With r²SCAN, we obtain for the As1 B3 P2(101) surface (Cc) a surface energy σ of 1.91 J/m².
With PBEsol, we obtain for the (110) surface of Hf3GeSi5 (Cmcm) a surface energy σ of 1.68 J/m².
With r²SCAN, we obtain for the Ag1 Cu4 Tb1(111) surface (F-43m) (another cut) a surface energy σ of 1.51 J/m².
With r²SCAN, we obtain for the Cu1 Pt3 Sn4(10-11) surface (P-3m1) a surface energy σ of 1.08 J/m².
With r²SCAN, we obtain for the Fe1 Ga5(310) surface (I4/mcm) a surface energy σ of 0.92 J/m².
Calculations on the Pb1 S1(010) surface (Cmcm) with r2SCAN+rVV10 yield a surface energy σ of 0.25 J/m².
Calculations on the Ag4 Cd8 In4 Se15 Te1(112) surface (Pm) with r²SCAN yield a surface energy σ of 0.37 J/m².
Calculations on the cubic Laves phase NbCo2(311) surface with r²SCAN yield a surface energy σ of 2.70 J/m².
With r²SCAN, we obtain for the perovskite CaNbO3(100) surface a surface energy σ of 1.43 J/m².
Calculations on the Bi2 O6 W1(110) surface (Aea2) with r²SCAN yield a surface energy σ of 0.66 J/m².
Calculations on the (010) surface of Li5Mg2Cd2ZnTe5Br5 (Pmm2) with r²SCAN yield a surface energy σ of 0.16 J/m².
Calculations on the Ru8 Sn2 Ta3 Ti3(211) surface (Pm-3m) with r2SCAN+rVV10 yield a surface energy σ of 2.41 J/m².
Calculations on the (110) surface of ScFe4Co3 (P4/mmm) with r²SCAN yield a surface energy σ of 2.11 J/m².
Calculations on the (21-1) surface of Be10AlCl3F20 (C2) with r²SCAN yield a surface energy σ of 0.28 J/m².
Calculations on the (331) surface of Co (Fm-3m) with r²SCAN yield a surface energy σ of 2.72 J/m². In experiments on Co (Fm-3m), the mean surface energy is 2.282 J/m² (high temperature, near melting point).
Calculations on the Ruddlesden-Popper Ba2PbO4(100) surface with r²SCAN yield a surface energy σ of 0.79 J/m².
With r²SCAN, we obtain for the C5 N4 Np4 Zr5(110) surface (I4/mmm) a surface energy σ of 1.13 J/m².
Calculations on the Ag2 Ge1 Ra1 S4(101) surface (I222) with r2SCAN+rVV10 yield a surface energy σ of 0.60 J/m².
With r²SCAN, we obtain for the Ca12 Ge1 Hf5 O24(231) surface (P-1) a surface energy σ of 1.17 J/m².
With r²SCAN, we obtain for the Cu3 Mn2 Rb6 S8 Se4 Ta1(001) surface (Fddd) a surface energy σ of 0.13 J/m².
With r2SCAN+rVV10, we obtain for the La3 S12 Sb4 Sn1(20-1) surface (P1) (remark: may be polar) a surface energy σ of 0.53 J/m².
Calculations on the Ca3 Mo1 O6(110) surface (P21/c) with r²SCAN yield a surface energy σ of 1.09 J/m².
With r2SCAN+rVV10, we obtain for the O3 Se1 Zn1(001) surface (Pnma) a surface energy σ of 0.43 J/m².
Calculations on the Co1 Pa1 Sn1(310) surface (F-43m) (no spin) with r²SCAN yield a surface energy σ of 1.48 J/m².
Calculations on the (103) surface of Sc5Hf2Ta3Os10 (I4/mmm) with r²SCAN yield a surface energy σ of 3.06 J/m².
Calculations on the (331) surface of Y2Ni2O7 (Fd-3m) (no spin) with r²SCAN (remark: may be polar) yield a surface energy σ of 1.54 J/m².
With r2SCAN+rVV10, we obtain for the (01-11) surface of HgGeTe (P3m1) a surface energy σ of 0.36 J/m².
Calculations on the (1-10) surface of NaMgAl13Te20 (P1) with r2SCAN+rVV10 yield a surface energy σ of 0.30 J/m².
Calculations on the Ba1 Ce1 O3(010) surface (Imma) with r²SCAN yield a surface energy σ of 0.83 J/m².
With r²SCAN, we obtain for the Ga1 Mg12 Se16 Zn3(01-12) surface (R3m) a surface energy σ of 0.48 J/m².
Calculations on the β-CuAlO2(210) surface with r²SCAN yield a surface energy σ of 1.19 J/m².
With PBEsol, we obtain for the Be2 Er1 Rh3(211) surface (Imma) a surface energy σ of 2.20 J/m².